Simulation summary

Formula, Space group, Method, Mixing energy relative to Mg3In2Ga3 and Mg3Tl2Ga3 in the Immm structure [meV per atom]
Mg3TlInGa3, C2, MACE-MPA-0 (machine-learned potential), 4.190